Compound; Space group; Theory; Result
PbMgO3; #161; HSE; computed smallest valence-to-conduction band separation at the same k-point 2.10 eV
Li8PtO6; #148; r²SCAN; computed band-gap energy 2.67 eV
mullite-type Al5O6(BO3); -; r²SCAN; E_form -3.20 eV/atom
CuGa2AsSe2; #119; r2SCAN+rVV10; net spin moment 0.00 μB per atom